α-cristobalite SiO2(101) with 4.9 single silanols per nm², reaction O-H* + SiMe3(NMe2) → O-SiMe3* + HNMe2 (first ligand exchange), 1.63 nm² cell; RPBE//r2SCAN+rVV10 (remark: r2SCAN+rVV10 missed its lab check on barriers); activation barrier (from the adsorbed state) 0.86 eV; transition-state energy (relative to the separated reactants) 0.84 eV; reverse barrier (from the adsorbed products) 1.70 eV; overall barrier (largest rise from any state to a later one, desorption included) 0.86 eV